Simulation summary

Q: What does r2SCAN give for an O atom (bonded to 2 In and 2 Zn at 1.96 to 2.26 Å) in amorphous In-Ga-Zn oxide (In:Ga:Zn = 3:1:2) (defect-free, quenched sample 4) (remark: such values missed their lab check; a learned potential made the glass)?
A: The C_Q (e²qQ/h) of ¹⁷O is -2.70 MHz and the asymmetry η_Q of the quadrupole coupling tensor is 0.44.

Task: estimate the r2SCAN result for an In atom (bonded to 6 O; 2.60 Å from the defect) at interstitial H (charge +1; as a hydroxyl; nearest metals In at 2.6 Å, In at 2.7 Å, Ga at 3.0 Å, Ga at 3.0 Å and Zn at 3.4 Å) in InGaZnO4 (amorphous) (remark: such values missed their lab check, which had only other elements; a learned potential made the glass).
Answer: ¹¹⁵In quadrupolar coupling constant C_Q -229 MHz and asymmetry η_Q of the quadrupole coupling tensor 0.44

Q: What does r2SCAN-D4//ωB97X-D3(BJ) give for gas-phase negative ion formation via e⁻ + MoS2 → MoS⁻ + S (remark: not checked against measurements)?
A: The thermochemical threshold at 0 K is 3.17 eV.

Task: estimate the LDA result for Ba-doped monoclinic HfO2 (P21/c) with Ba on 3.12% of cation sites and charge-compensating vacancies on 1.56% of O sites (Hf31BaO63 SQS supercell, one configuration, matched to the polar phase's (111) plane at +3% biaxial strain, own lowest-energy orientation) (remark: not checked against measurements).
Answer: smallest pseudocubic lattice constant 4.923 Å, intermediate edge length of the pseudocubic cell 5.095 Å and longest pseudocubic axis 5.291 Å